Calculated properties

When tetragonal (P42/nmc) Hf0.25Zr0.75O2 with Si on 6.25% of the cation sites (stress-free, one quasi-random Zr23Hf7Si2O64 cell) is calculated with r2SCAN+rVV10, the mean Bader charge on Si atoms is 3.30 e, the mean Bader charge on Zr atoms is 2.70 e, the mean Bader charge on Hf atoms is 2.74 e and the mean Bader charge on O atoms is -1.37 e.